Calculated properties

zinc-blende SiGe, vacancy–vacancy complex (V_Ge–V_Si), an ordered alloy, charge -1, spin 1/2, about C1 symmetry, nucleus: Ge with 4 Si at 2.41 to 2.60 Å, 5.32 Å from the atom with the most spin
functional: HSE06 hybrid DFT
remark: the ground state is unsure; sensitive to the k-mesh; rough, as it's sensitive to the k-mesh; the isotropic part lacks core polarization
smallest-magnitude principal value of the ⁷³Ge hyperfine tensor: -17.9 MHz
⁷³Ge principal hyperfine coupling constant of intermediate magnitude: -18.0 MHz
⁷³Ge A-tensor eigenvalue of largest magnitude: -22.4 MHz

wurtzite GaN (P63mc), Ge on N's site, charge +1, spin 1, about C3v symmetry, nucleus: Ge with 4 Ga at 2.26 to 2.35 Å, part of the defect and with the most spin
functional: HSE06 hybrid DFT
remark: the isotropic part lacks core polarization
smallest-magnitude principal value of the ⁷³Ge hyperfine tensor: 0.01 MHz
⁷³Ge principal hyperfine coupling constant of intermediate magnitude: 0.01 MHz
⁷³Ge A-tensor eigenvalue of largest magnitude: 42.7 MHz